| Formula | Case | Theory | Remark | Net spin on the atom (in its Voronoi cell) [electrons] | Net s spin on the atom (in its PAW sphere) [electrons] | Net p spin on the atom (in its PAW sphere) [electrons] | Net d spin on the atom (in its PAW sphere) [electrons] |
|---|---|---|---|---|---|---|---|
| Si-I | Au substitutional, charge +1, spin 1, about Cs symmetry, nucleus: Si with 4 Si at 2.35 to 2.36 Å, 5.91 Å from the atom with the most spin, mean of 3 alike | HSE06 hybrid DFT | the ground state is unsure | 0.032 | 0.002 | 0.013 | 0.001 |